intermetallic Sc5Pd4Al, (101) slab, approx. thickness: 10 Å, orientation: {510} (parent cubic basis), substitution: Ni for outermost Pd; DFT (PBEsol); electron work function 3.78 eV
TiZnBi [I4/mmm], (001) surface, 13.7 Å film; DFT (r2SCAN); electron work function 4.15 eV
tetragonal intermetallic Gd2AgZn [No. 123], (110) surface, t_film = 5.1 Å; DFT (r2SCAN); electron work function 3.33 eV
orthorhombic intermetallic Ta2WMo2 [No. 42], (010) surface, t_film = 4.6 Å; DFT (r2SCAN); electron work function 4.64 eV
rhombohedral platinum nickel oxide (PtNiO2) [No. 166], (11-20) surface, t_film = 7.1 Å; hybrid DFT (HSE06) (remark: not the ground state); electron work function 4.89 eV
monoclinic intermetallic Sr2Ag2Ga [No. 15], (100) surface, t_film = 10.0 Å; SOGGA; electron work function 2.46 eV
monoclinic titanium nickel nitride (Ti6Ni2N) [No. 12], (100) surface, t_film = 5.0 Å; DFT (PBEsol); electron work function 4.58 eV
La2AgGa2 [P4/mbm], (100) surface, 14.2 Å film; DFT-LDA; electron work function 3.31 eV